According to r2SCAN+rVV10, Ba:Hf0.75Zr0.25O2 in the antipolar Pbca phase, 6.25 cation% Ba, with compensating V_O on 3.12% of O sites (no applied stress, one SQS realization with cell contents Hf23Zr7Ba2O62) has an effective coordination number of Ba of 7.1, a mean bond length of Ba of 2.627 Å, an effective coordination number of Hf of 6.6, a mean bond length of Hf of 2.125 Å, an effective coordination number of Zr of 6.4 and a mean bond length of Zr of 2.145 Å.
At the r2SCAN+rVV10 level, orthorhombic antipolar Hf0.5Zr0.5O2 (space group No. 61, Pbca) containing barium on 3.12% and tantalum on 6.25% of its cation sites (no applied stress, one SQS realization with cell contents Zr15Hf14Ta2BaO64) shows an effective coordination number of Ba of 7.1, a mean bond length of Ba of 2.497 Å, an effective coordination number of O of 3.3 and a mean bond length of O of 2.134 Å.